Task: estimate the HSE06+D3(BJ) result for an O dangling bond (backed by two Hf) with F in place of the O near the interface of amorphous HfO2 on monolayer WS2 (a-HfO2 side of interface 1, d = 1.2 Å) (remark: one site in one model; not checked against measurements).
Answer: passivation reaction energy (negative if exothermic) exchanging atoms with F2 molecules and O2 molecules (Fermi level at mid-gap of monolayer WS2) -2.05 eV